Relaxed structures from a DFT study of As on Te's site next to interstitial H in CdTe (F-43m)

They can include metastable forms and reference structures, such as a clean host or a free molecule. Learned potentials proposed many of the starting structures, and made any amorphous part.

A periodic cell (AsCd128HTe127), relaxed in HSE06:
257
Lattice="-13.1276 13.1276 13.1276 13.1276 -13.1276 13.1276 13.1276 13.1276 -13.1276" pbc="T T T"
Cd 9.847 13.126 -9.848
Te 8.204 8.205 -8.206
Te 14.767 8.205 -8.207
Te 11.488 11.485 -8.208
Te 8.206 14.768 -8.208
Cd 6.567 6.563 -6.564
Cd 13.126 6.565 -6.567
Cd 9.846 9.846 -6.567
Te 14.765 4.923 -4.924
Te 4.924 8.206 -4.925
Te 11.484 8.204 -4.924
Te 8.204 11.487 -4.926
Te 4.922 14.771 -4.924
Cd 13.125 3.281 -3.283
Cd 19.685 3.279 -3.278
Cd 3.288 6.571 -3.276
Cd 9.843 6.56 -3.285
Cd 16.407 6.562 -3.284
Cd 6.565 9.847 -3.284
Cd 13.128 9.844 -3.286
Cd 9.844 13.128 -3.286
Cd 6.564 16.412 -3.283
Cd 3.29 19.702 -3.274
Te 8.204 1.64 -1.64
Te 14.767 1.643 -1.64
Te 21.333 1.641 -1.641
Te 4.922 4.922 -1.641
Te 11.485 4.923 -1.642
Te 18.048 4.924 -1.639
Te 1.639 8.206 -1.64
Te 8.203 8.203 -1.644
Te 14.766 8.203 -1.643
Te 4.917 11.485 -1.647
Te 11.485 11.486 -1.645
Te 1.639 14.771 -1.642
Te 8.206 14.768 -1.643
Te 4.926 18.046 -1.638
Te 1.637 21.327 -1.636
Cd 13.124 0.002 -0.002
Cd 19.691 0 0.003
Cd 3.281 3.271 -0.008
Cd 9.844 3.281 -0.001
Cd 16.406 3.285 0.004
Cd 0 6.563 0.003
Cd 6.563 6.562 -0.001
Cd 13.127 6.561 0
Cd 3.28 9.847 0.001
Cd 9.848 9.841 -0.007
Cd 6.552 13.132 -0.012
Cd 3.281 16.411 0
Cd 0.004 19.691 0
Te 8.209 -1.64 1.645
Te 14.767 -1.638 1.64
Te -1.638 1.637 1.638
Te 4.924 1.64 1.641
Te 11.487 1.644 1.642
Te 18.05 1.642 1.64
Te 1.642 4.918 1.635
Te 8.205 4.924 1.641
Te 14.77 4.928 1.646
Te -1.642 8.205 1.641
Te 4.92 8.203 1.64
Te 11.486 8.204 1.642
Te 1.637 11.487 1.64
Te 8.187 11.477 1.623
Te -1.644 14.767 1.642
Te 4.921 14.768 1.642
Te 1.639 18.046 1.645
Te -1.641 21.331 1.641
Cd 9.812 13.123 3.248
Cd 6.564 -3.281 3.28
Cd 13.127 -3.278 3.28
Cd 19.695 -3.279 3.279
Cd 3.278 -0.004 3.273
Cd 9.847 0.003 3.283
Cd 16.408 0.003 3.283
Cd 0.001 3.28 3.279
Cd 6.563 3.281 3.281
Cd 13.129 3.284 3.283
Cd 19.69 3.283 3.283
Cd -3.283 6.565 3.283
Cd 3.278 6.56 3.279
Cd 9.848 6.558 3.284
Cd 16.409 6.572 3.292
Cd -0.003 9.846 3.283
Cd 6.557 9.841 3.285
Cd 13.167 9.819 3.267
Cd -3.284 13.126 3.283
Cd 3.277 13.128 3.28
Cd -0.003 16.408 3.283
Cd 6.561 16.411 3.28
Cd -3.281 19.692 3.281
Cd 3.28 19.691 3.28
Cd 0.003 22.977 3.274
Te 8.206 -4.921 4.923
Te 14.769 -4.919 4.922
Te 4.922 -1.64 4.92
Te 11.488 -1.639 4.924
Te 18.051 -1.64 4.92
Te 1.642 1.639 4.92
Te 8.206 1.644 4.924
Te 14.77 1.644 4.924
Te -1.64 4.922 4.92
Te 4.922 4.923 4.922
Te 11.49 4.925 4.926
Te 18.052 4.923 4.923
Te -4.923 8.203 4.923
Te 1.64 8.204 4.92
Te 8.205 8.204 4.922
Te 14.786 8.218 4.942
Te 11.447 11.445 4.884
Te -1.644 11.485 4.924
Te 4.919 11.486 4.922
Te -4.925 14.765 4.926
Te 1.639 14.767 4.924
Te 8.207 14.769 4.922
Te -1.644 18.049 4.923
Te 4.921 18.049 4.923
Cd 6.552 -6.552 6.559
Cd 13.123 -6.555 6.559
Cd 3.279 -3.279 6.559
Cd 9.844 -3.278 6.563
Cd 16.411 -3.278 6.564
Cd 0 0 6.559
Cd 6.562 0.001 6.56
Cd 13.127 0.004 6.563
Cd 19.69 0.003 6.562
Cd -3.281 3.28 6.561
Cd 3.281 3.281 6.561
Cd 9.847 3.284 6.565
Cd 16.406 3.29 6.568
Cd -6.564 6.564 6.568
Cd -0.003 6.565 6.562
Cd 6.564 6.561 6.563
Cd 13.127 6.577 6.563
Cd -3.29 9.849 6.567
Cd 3.278 9.844 6.564
Cd 9.83 9.819 6.603
Cd -0.004 13.128 6.563
Cd 6.555 13.132 6.559
Cd -3.285 16.408 6.565
Cd 3.278 16.411 6.563
Te 8.187 -8.187 8.214
Te 14.768 -8.191 8.204
Te 4.917 -4.917 8.206
Te 11.486 -4.919 8.205
Te 1.64 -1.64 8.203
Te 8.204 -1.638 8.204
Te 14.767 -1.64 8.203
Te -1.64 1.64 8.203
Te 4.924 1.643 8.204
Te 11.488 1.644 8.206
Te -4.919 4.919 8.203
Te 1.64 4.923 8.201
Te 8.21 4.928 8.206
Te 14.77 4.933 8.206
Te -8.2 8.2 8.201
Te -1.644 8.205 8.203
Te 4.921 8.203 8.202
Te 11.506 8.218 8.222
Te -4.934 11.485 8.206
Te 1.639 11.488 8.203
Te 8.19 11.487 8.204
Te -8.218 14.749 8.222
Te -1.644 14.767 8.206
Te 4.919 14.769 8.205
Te -4.929 18.045 8.206
Cd 9.848 -6.558 9.85
Cd 6.565 -3.28 9.844
Cd 13.128 -3.278 9.847
Cd 3.283 0 9.842
Cd 9.847 0.002 9.845
Cd 16.406 0.005 9.842
Cd 0 3.283 9.841
Cd 6.568 3.284 9.842
Cd 13.131 3.29 9.842
Cd -3.284 6.563 9.844
Cd 3.28 6.562 9.844
Cd 9.856 6.571 9.845
Cd -0.005 9.849 9.842
Cd 13.211 9.905 9.786
Cd -3.29 13.124 9.842
Cd 3.278 13.127 9.847
Cd -6.572 16.399 9.845
Cd 13.167 -9.831 9.873
Cd -6.574 9.837 9.854
Cd 6.556 9.839 9.852
Cd 9.83 13.088 9.872
Te 11.486 -8.206 11.487
Te 8.203 -4.92 11.488
Te 4.924 -1.639 11.485
Te 11.484 -1.64 11.487
Te 1.641 1.642 11.483
Te 8.204 1.642 11.486
Te -1.641 4.922 11.485
Te 4.925 4.924 11.484
Te 11.487 4.923 11.488
Te -4.919 8.201 11.49
Te 1.642 8.21 11.481
Te 8.206 8.205 11.486
Te -8.199 11.489 11.492
Te -1.644 11.488 11.486
Te 4.921 11.489 11.488
Te 11.505 11.469 11.473
Te -11.469 14.749 11.473
Cd 9.848 -9.848 13.133
Cd 6.563 -6.563 13.129
Cd 3.288 -3.288 13.12
Cd 9.843 -3.279 13.131
Cd -0.005 0.005 13.118
Cd 6.567 0 13.128
Cd 13.126 0.003 13.126
Cd -3.284 3.284 13.125
Cd 3.286 3.279 13.121
Cd 9.846 3.283 13.126
Cd -6.564 6.563 13.128
Cd -0.005 6.575 13.116
Cd 6.565 6.564 13.127
Cd -9.837 9.837 13.117
Cd -3.284 9.847 13.128
Cd 3.28 9.847 13.129
Cd 9.856 9.846 13.119
Cd -6.563 13.123 13.128
Te 8.205 -8.205 14.767
Te 4.923 -4.923 14.77
Te 1.64 -1.641 14.754
Te 8.199 -1.643 14.774
Te -1.642 1.641 14.77
Te 4.923 1.641 14.769
Te -4.921 4.921 14.77
Te 1.651 4.94 14.751
Te 8.204 4.922 14.769
Te -8.202 8.201 14.772
Te -1.64 8.206 14.769
Te 4.925 8.207 14.767
Te -11.485 11.485 14.758
Te 8.21 11.485 14.763
Cd 6.556 -3.281 16.42
Cd 3.308 -0.04 16.394
Cd 0.004 3.315 16.376
Cd 6.569 3.279 16.412
Cd -3.284 6.566 16.408
Cd 3.286 6.57 16.412
Te 1.682 1.68 18.011
Te 4.923 4.922 18.05
Te 4.909 -1.659 18.069
Te -1.642 4.921 18.05
Cd -0.308 0.307 19.384
Cd 6.55 0 19.69
Cd -3.316 3.315 19.695
Cd 3.309 3.297 19.731
Cd 3.222 -3.222 19.775
H 0.963 -0.959 20.654
Te -1.68 1.68 21.373
As 1.845 -1.846 21.537
Cd 3.223 -0.085 22.914
Cd -0.001 0.001 26.242

A periodic cell (AsCd128HTe127), relaxed in DD-r2SCAN (13.3% exact exchange):
257
Lattice="-13.0834 13.0834 13.0834 13.0834 -13.0834 13.0834 13.0834 13.0834 -13.0834" pbc="T T T"
Cd 9.815 13.081 -9.813
Te 8.178 8.177 -8.177
Te 14.718 8.176 -8.178
Te 11.45 11.445 -8.179
Te 8.179 14.717 -8.178
Cd 6.546 6.541 -6.541
Cd 13.082 6.542 -6.543
Cd 9.814 9.813 -6.543
Cd 6.541 13.086 -6.542
Te 14.716 4.906 -4.906
Te 4.908 8.177 -4.907
Te 11.446 8.175 -4.905
Te 8.177 11.448 -4.908
Te 4.906 14.72 -4.906
Cd 13.082 3.268 -3.27
Cd 19.619 3.267 -3.265
Cd 3.278 6.548 -3.263
Cd 9.81 6.536 -3.273
Cd 16.353 6.539 -3.271
Cd 6.544 9.813 -3.271
Cd 13.084 9.81 -3.273
Cd 9.811 13.083 -3.274
Cd 6.543 16.356 -3.27
Cd 3.279 19.637 -3.262
Te 8.178 1.634 -1.632
Te 14.719 1.636 -1.633
Te 21.261 1.635 -1.633
Te 4.907 4.904 -1.634
Te 11.448 4.905 -1.635
Te 17.988 4.906 -1.632
Te 1.634 8.177 -1.632
Te 8.177 8.174 -1.637
Te 14.717 8.175 -1.635
Te 4.901 11.445 -1.64
Te 11.447 11.447 -1.638
Te 1.635 14.72 -1.634
Te 8.179 14.718 -1.635
Te 4.909 17.986 -1.632
Cd 13.081 0 0
Cd 19.626 -0.001 0.005
Cd 3.272 3.259 -0.006
Cd 9.812 3.269 0.001
Cd 16.351 3.272 0.006
Cd 0 6.541 0.005
Cd 6.542 6.539 0.001
Cd 13.084 6.537 0.001
Cd 3.27 9.813 0.003
Cd 9.815 9.807 -0.005
Cd -0.001 13.086 0
Cd 6.531 13.088 -0.01
Cd 3.271 16.356 0.002
Cd 0.005 19.626 -0.001
Te 8.18 -1.635 1.639
Te 14.719 -1.633 1.636
Te -1.631 1.631 1.634
Te 4.909 1.633 1.637
Te 11.45 1.637 1.638
Te 17.99 1.635 1.637
Te 1.637 4.9 1.631
Te 8.178 4.906 1.637
Te 14.721 4.911 1.642
Te -1.636 8.177 1.637
Te 4.904 8.174 1.636
Te 11.447 8.175 1.637
Te 1.633 11.448 1.636
Te 8.16 11.438 1.62
Te -1.638 14.717 1.638
Te 4.906 14.718 1.639
Te 1.634 17.986 1.639
Te -1.634 21.258 1.637
Cd 9.783 13.074 3.243
Cd 6.543 -3.271 3.27
Cd 13.083 -3.268 3.271
Cd 19.63 -3.269 3.27
Cd 3.268 -0.005 3.264
Cd 9.813 0.001 3.273
Cd 16.354 0.001 3.274
Cd 0.002 3.268 3.27
Cd 6.541 3.269 3.271
Cd 13.085 3.272 3.274
Cd 19.625 3.27 3.273
Cd -3.271 6.541 3.273
Cd 3.268 6.536 3.269
Cd 9.816 6.535 3.275
Cd 16.355 6.548 3.283
Cd -0.002 9.812 3.273
Cd 6.536 9.807 3.275
Cd 13.125 9.782 3.255
Cd -3.273 13.081 3.274
Cd 3.267 13.083 3.271
Cd -0.002 16.353 3.273
Cd 6.542 16.354 3.272
Cd -3.269 19.625 3.272
Cd 3.271 19.624 3.269
Cd 0.005 22.898 3.264
Te 8.179 -4.907 4.908
Te 14.72 -4.904 4.906
Te 4.906 -1.636 4.905
Te 11.449 -1.634 4.908
Te 17.991 -1.636 4.906
Te 1.637 1.633 4.905
Te 8.179 1.637 4.909
Te 14.721 1.637 4.91
Te -1.634 4.904 4.905
Te 4.906 4.905 4.906
Te 11.452 4.907 4.911
Te 17.992 4.905 4.908
Te -4.906 8.174 4.908
Te 1.635 8.175 4.905
Te 8.178 8.175 4.907
Te 14.738 8.188 4.927
Te -1.638 11.445 4.909
Te 4.903 11.447 4.906
Te 11.413 11.401 4.872
Te -4.908 14.714 4.911
Te 1.634 14.717 4.908
Te 8.183 14.716 4.909
Te -1.638 17.987 4.909
Te 4.906 17.987 4.908
Cd 6.531 -6.532 6.538
Cd 13.079 -6.533 6.538
Cd 3.268 -3.269 6.538
Cd 9.812 -3.268 6.542
Cd 16.356 -3.268 6.543
Cd 0 0 6.539
Cd 6.541 0 6.54
Cd 13.083 0.003 6.543
Cd -3.27 3.269 6.541
Cd 3.27 3.268 6.541
Cd 9.815 3.272 6.544
Cd 16.352 3.278 6.548
Cd -6.544 6.543 6.548
Cd -0.003 6.542 6.542
Cd 6.542 6.537 6.542
Cd 13.083 6.554 6.542
Cd -3.279 9.814 6.547
Cd 3.268 9.81 6.543
Cd -0.004 13.083 6.543
Cd 6.533 13.087 6.538
Cd -3.272 16.352 6.545
Cd 3.267 16.355 6.542
Cd 9.796 9.782 6.584
Te 8.16 -8.161 8.188
Te 14.719 -8.163 8.178
Te 4.901 -4.902 8.18
Te 11.447 -4.904 8.179
Te 1.635 -1.635 8.177
Te 8.177 -1.633 8.177
Te 14.718 -1.635 8.177
Te -1.634 1.634 8.177
Te 4.908 1.637 8.178
Te 11.45 1.637 8.18
Te -4.904 4.903 8.177
Te 1.635 4.906 8.175
Te 8.183 4.911 8.18
Te 14.721 4.916 8.181
Te -1.638 8.176 8.178
Te 4.905 8.174 8.176
Te 11.467 8.188 8.197
Te -4.917 11.445 8.18
Te 1.634 11.448 8.177
Te 8.163 11.447 8.178
Te -8.189 14.699 8.197
Te -1.638 14.716 8.18
Te 4.903 14.719 8.179
Te -4.911 17.983 8.18
Cd 13.166 9.878 9.747
Cd 13.124 -9.797 9.843
Cd 9.815 -6.537 9.818
Cd 6.544 -3.27 9.812
Cd 13.084 -3.268 9.815
Cd 3.273 -0.001 9.81
Cd 9.814 0.001 9.813
Cd 16.352 0.004 9.811
Cd 0 3.271 9.81
Cd 6.546 3.272 9.81
Cd 13.088 3.278 9.811
Cd -3.273 6.54 9.813
Cd 3.27 6.539 9.812
Cd 9.824 6.548 9.814
Cd -6.555 9.804 9.821
Cd -0.004 9.814 9.811
Cd 6.534 9.805 9.82
Cd 9.796 13.042 9.843
Cd -3.279 13.078 9.811
Cd 3.268 13.082 9.815
Cd -6.548 16.342 9.814
Te 4.908 -1.634 11.448
Te 1.636 1.636 11.446
Te 8.178 1.635 11.449
Te -1.635 4.904 11.449
Te 4.909 4.906 11.447
Te 1.637 8.181 11.444
Te 8.179 8.176 11.449
Te 14.713 8.176 11.449
Te -1.637 11.448 11.449
Te 11.467 11.428 11.437
Te -8.177 11.453 11.449
Te -11.429 14.699 11.437
Te 11.447 -8.179 11.45
Te 8.177 -4.905 11.451
Te 11.446 -1.636 11.45
Te 11.449 4.905 11.451
Te -4.904 8.174 11.451
Te 4.905 11.449 11.451
Cd 9.815 -9.816 13.09
Cd 6.542 -6.542 13.086
Cd 3.278 -3.278 13.077
Cd 9.81 -3.269 13.089
Cd -0.004 0.004 13.075
Cd 6.546 -0.001 13.085
Cd -3.271 3.27 13.085
Cd 3.276 3.267 13.079
Cd 9.814 3.271 13.084
Cd -6.541 6.541 13.085
Cd 6.544 6.541 13.084
Cd -0.005 6.552 13.074
Cd -9.805 9.804 13.071
Cd -3.273 9.812 13.085
Cd 3.27 9.813 13.086
Cd 9.824 9.811 13.077
Cd -6.544 13.077 13.082
Te 8.178 -8.179 14.719
Te 4.907 -4.907 14.721
Te 1.635 -1.636 14.706
Te 8.172 -1.638 14.726
Te -1.634 1.633 14.725
Te 4.908 1.635 14.721
Te -4.904 4.903 14.722
Te 1.645 4.922 14.703
Te 8.177 4.905 14.721
Te -8.175 8.174 14.722
Te -1.635 8.177 14.722
Te 4.909 8.179 14.719
Te -11.446 11.445 14.709
Te 8.183 11.445 14.714
Cd 3.3 -0.042 16.339
Cd 0.008 3.299 16.326
Cd 6.535 -3.272 16.366
Cd 6.548 3.267 16.358
Cd -3.271 6.541 16.355
Cd 3.276 6.547 16.358
Te 4.894 -1.655 18.01
Te 1.682 1.669 17.956
Te -1.634 4.9 17.992
Te 4.908 4.905 17.99
Cd -0.303 0.302 19.324
Cd 6.529 0 19.626
Cd -3.3 3.299 19.634
Cd 3.205 -3.206 19.709
Cd 3.3 3.286 19.667
H 0.949 -0.949 20.574
Te 4.907 -4.907 21.255
Te -1.67 1.669 21.308
As 1.829 -1.83 21.455
Cd 3.205 -0.084 22.831
Cd 0 0 26.154

A periodic cell (AsCd128HTe127), relaxed in r2SCAN:
257
Lattice="-13.1149 13.1149 13.1149 13.1149 -13.1149 13.1149 13.1149 13.1149 -13.1149" pbc="T T T"
Cd 9.838 13.112 -9.837
Te 8.197 8.196 -8.197
Te 14.754 8.196 -8.198
Te 11.478 11.473 -8.198
Te 8.198 14.752 -8.198
Cd 6.561 6.556 -6.556
Cd 13.114 6.558 -6.559
Cd 9.838 9.836 -6.558
Cd 6.556 13.117 -6.557
Te 14.752 4.918 -4.918
Te 4.92 8.197 -4.919
Te 11.474 8.195 -4.918
Te 8.196 11.475 -4.92
Te 4.918 14.756 -4.917
Cd 13.113 3.276 -3.278
Cd 19.667 3.275 -3.273
Cd 3.286 6.564 -3.271
Cd 9.834 6.552 -3.281
Cd 16.393 6.555 -3.279
Cd 6.559 9.837 -3.279
Cd 13.116 9.834 -3.281
Cd 9.835 13.115 -3.281
Cd 6.558 16.396 -3.278
Cd 3.286 19.687 -3.27
Te 8.197 1.637 -1.636
Te 14.754 1.64 -1.637
Te 21.312 1.639 -1.637
Te 4.919 4.916 -1.638
Te 11.475 4.917 -1.639
Te 18.031 4.918 -1.636
Te 1.638 8.197 -1.636
Te 8.196 8.194 -1.64
Te 14.753 8.194 -1.64
Te 4.913 11.473 -1.643
Te 11.475 11.474 -1.642
Te 1.639 14.756 -1.638
Te 8.199 14.753 -1.639
Te 4.92 18.031 -1.637
Cd 13.112 0 0
Cd 19.673 -0.001 0.005
Cd 3.28 3.267 -0.005
Cd 9.836 3.276 0.001
Cd 16.391 3.28 0.006
Cd 0 6.556 0.005
Cd 6.558 6.555 0.001
Cd 13.115 6.553 0.001
Cd 3.278 9.837 0.003
Cd 9.839 9.831 -0.005
Cd -0.001 13.117 -0.001
Cd 6.547 13.119 -0.009
Cd 3.279 16.396 0.002
Cd 0.006 19.675 -0.002
Te 8.199 -1.639 1.643
Te 14.753 -1.638 1.64
Te -1.635 1.635 1.639
Te 4.92 1.637 1.641
Te 11.477 1.641 1.642
Te 18.033 1.639 1.641
Te 1.641 4.912 1.635
Te 8.197 4.917 1.641
Te 14.756 4.922 1.646
Te -1.64 8.196 1.641
Te 4.916 8.194 1.64
Te 11.475 8.195 1.641
Te 1.637 11.475 1.64
Te 8.181 11.466 1.625
Te -1.641 14.752 1.642
Te 4.918 14.754 1.642
Te 1.638 18.03 1.643
Te -1.638 21.309 1.641
Cd 13.114 -3.276 3.278
Cd 19.677 -3.277 3.278
Cd 3.276 -0.006 3.272
Cd 9.837 0.001 3.28
Cd 16.393 0.001 3.281
Cd 0.002 3.276 3.278
Cd 6.557 3.276 3.279
Cd 13.117 3.279 3.281
Cd 19.672 3.278 3.281
Cd -3.279 6.557 3.281
Cd 3.276 6.552 3.278
Cd 9.839 6.55 3.283
Cd 16.394 6.563 3.29
Cd -0.002 9.836 3.281
Cd 6.552 9.831 3.283
Cd 13.157 9.805 3.263
Cd -3.28 13.112 3.281
Cd 3.275 13.115 3.278
Cd 9.81 13.105 3.253
Cd -0.002 16.392 3.28
Cd 6.558 16.393 3.28
Cd -3.277 19.672 3.279
Cd 3.279 19.671 3.277
Cd 0.005 22.953 3.272
Te 8.199 -4.919 4.919
Te 14.755 -4.916 4.918
Te 4.918 -1.64 4.917
Te 11.476 -1.639 4.92
Te 18.034 -1.64 4.917
Te 1.641 1.636 4.917
Te 8.198 1.641 4.92
Te 14.756 1.641 4.921
Te -1.638 4.916 4.917
Te 4.918 4.917 4.918
Te 11.479 4.919 4.923
Te 18.035 4.917 4.921
Te -4.917 8.194 4.921
Te 1.639 8.195 4.917
Te 8.197 8.195 4.918
Te 14.774 8.208 4.939
Te 11.442 11.425 4.886
Te -1.642 11.473 4.921
Te 4.915 11.474 4.918
Te -4.919 14.75 4.923
Te 1.638 14.753 4.92
Te 8.203 14.752 4.921
Te -1.641 18.031 4.92
Te 4.918 18.03 4.919
Cd 6.547 -6.548 6.554
Cd 13.11 -6.549 6.554
Cd 3.277 -3.277 6.554
Cd 9.835 -3.276 6.558
Cd 16.395 -3.276 6.559
Cd 0 -0.001 6.555
Cd 6.556 0 6.555
Cd 13.115 0.002 6.558
Cd -3.278 3.278 6.557
Cd 3.278 3.276 6.556
Cd 9.838 3.279 6.56
Cd 16.391 3.286 6.563
Cd -6.56 6.56 6.564
Cd -0.003 6.558 6.557
Cd 6.558 6.553 6.558
Cd 13.114 6.569 6.558
Cd -3.287 9.838 6.563
Cd 3.275 9.834 6.559
Cd 9.819 9.805 6.6
Cd -0.003 13.114 6.558
Cd 6.548 13.119 6.554
Cd -3.28 16.391 6.56
Cd 3.275 16.394 6.558
Te 8.181 -8.182 8.207
Te 14.754 -8.183 8.198
Te 4.914 -4.914 8.199
Te 11.475 -4.916 8.198
Te 1.639 -1.639 8.197
Te 8.197 -1.637 8.197
Te 14.753 -1.639 8.197
Te -1.639 1.638 8.196
Te 4.919 1.64 8.197
Te 11.478 1.641 8.2
Te -4.916 4.915 8.196
Te 1.639 4.918 8.195
Te 8.202 4.922 8.2
Te 14.757 4.928 8.2
Te -1.642 8.196 8.197
Te 4.917 8.194 8.196
Te 11.495 8.207 8.217
Te -4.929 11.472 8.2
Te 1.638 11.476 8.197
Te 8.182 11.475 8.198
Te -8.208 14.734 8.217
Te -1.642 14.751 8.2
Te 4.915 14.754 8.199
Te -4.923 18.027 8.2
Cd 9.839 -6.553 9.841
Cd 6.56 -3.278 9.836
Cd 13.116 -3.276 9.839
Cd 3.281 -0.002 9.834
Cd 9.838 0.001 9.836
Cd 16.391 0.004 9.835
Cd 0 3.279 9.833
Cd 6.562 3.28 9.834
Cd 13.12 3.286 9.834
Cd -3.281 6.556 9.837
Cd 3.278 6.555 9.836
Cd 9.847 6.563 9.838
Cd -6.572 9.828 9.845
Cd -0.004 9.837 9.835
Cd 6.55 9.829 9.844
Cd 13.196 9.904 9.768
Cd -3.287 13.109 9.834
Cd 3.276 13.113 9.839
Cd -6.564 16.382 9.838
Cd 13.157 -9.82 9.868
Cd 9.819 13.072 9.868
Te 11.475 -8.198 11.478
Te 8.196 -4.917 11.479
Te 4.92 -1.638 11.475
Te 11.474 -1.64 11.478
Te 1.64 1.64 11.473
Te 8.198 1.639 11.476
Te -1.639 4.915 11.476
Te 4.921 4.918 11.474
Te 11.477 4.917 11.479
Te -4.916 8.194 11.478
Te 1.641 8.2 11.472
Te 8.198 8.196 11.477
Te 14.746 8.198 11.474
Te -8.198 11.483 11.475
Te -1.642 11.475 11.477
Te 4.917 11.476 11.479
Te 11.495 11.456 11.465
Te -11.456 14.734 11.465
Cd 9.839 -9.84 13.122
Cd 6.558 -6.558 13.118
Cd 3.286 -3.286 13.109
Cd 9.834 -3.277 13.12
Cd -0.005 0.004 13.107
Cd 6.562 -0.001 13.116
Cd -3.278 3.278 13.117
Cd 3.283 3.275 13.11
Cd 9.838 3.279 13.115
Cd -6.557 6.556 13.116
Cd -0.005 6.567 13.106
Cd 6.559 6.557 13.116
Cd -9.828 9.828 13.101
Cd -3.281 9.835 13.117
Cd 3.277 9.836 13.118
Cd 9.847 9.835 13.11
Cd -6.56 13.108 13.113
Te 1.639 -1.64 14.74
Te 1.649 4.933 14.74
Te -11.473 11.472 14.744
Te 8.197 -8.198 14.755
Te 4.919 -4.919 14.757
Te 8.192 -1.642 14.761
Te -1.637 1.637 14.761
Te 4.92 1.639 14.756
Te -4.916 4.915 14.757
Te 8.197 4.917 14.756
Te -8.195 8.194 14.757
Te -1.639 8.196 14.757
Te 4.92 8.198 14.755
Te 8.202 11.473 14.75
Cd 6.551 -3.28 16.405
Cd 3.309 -0.043 16.377
Cd 0.009 3.304 16.368
Cd 6.564 3.275 16.397
Cd -3.278 6.555 16.395
Cd 3.283 6.562 16.397
Cd -6.557 9.835 16.392
Te 1.689 1.672 18
Te -1.637 4.911 18.036
Te 4.92 4.917 18.033
Te 4.907 -1.659 18.053
Cd -0.298 0.298 19.375
Cd 6.545 0 19.673
Cd -3.305 3.304 19.682
Cd 3.309 3.295 19.715
Cd 3.21 -3.21 19.754
H 0.947 -0.947 20.62
Te 4.916 -4.917 21.305
Te -1.673 1.672 21.362
As 1.832 -1.832 21.505
Cd 3.21 -0.081 22.883
Cd -0.001 0 26.218
